Crystal & Symmetry & Case & Method & Remark & Result \\
\hline
Sn$_{2}$Si$_{2}$GeC$_{3}$ & Cm & - & DFT-PBE & - & mean Ge–neighbor distance (4 nearest neighbors) 2.386 Å; mean C–neighbor distance (4 nearest neighbors) 2.000 Å \\
TiMo$_{3}$C$_{2}$N$_{2}$ & P-3m1 & sulfur at the carbon position (SC), substituted fraction x = 1/8 & DFT-r2SCAN & doubtful: it includes the strain energy of another functional's geometry & substitution energy 0.28 eV \\
ZrTi5N6 & C2/m & - & MACE-MPA-0 (machine-learned potential) & - & volume per atom 10.1 Å³ per atom \\
titanium nickel silicide (TiNiSi$_{2}$) & Pmn2$_{1}$ & (100) surface, 5.7 Å thick layer & RPBE & doubtful: it includes the strain energy of another functional's geometry & surface energy 1.17 J m-2 \\
(110) ordered In$_{0.5}$Ga$_{0.5}$P surface & Pmn2$_{1}$ & 3.6 Å thick layer & PBE+D3(BJ) & - & E$_{vac}$ − E$_{CBM}$ 4.33 eV \\
MoVS$_{2}$Te$_{2}$ & P3m1 & - & PBE+D3(BJ) & - & electronic density of states near the Fermi level (within about 0.4 eV) 0.344 states/eV per atom; DOS spin polarization near E$_{F}$ -25.09 %; maximum atom-resolved spin moment 0.601 μ_B \\
zirconium tungsten nitride (ZrWN$_{2}$) & P-6 & - & DFT-PBE & - & electronic density of states near the Fermi level (within about 0.4 eV) 0.166 states/eV per atom \\
(11-20) Hf$_{4}$C$_{3}$N surface & R-3m & 8.2 Å thick layer & DFT-r2SCAN & - & electron work function 3.52 eV \\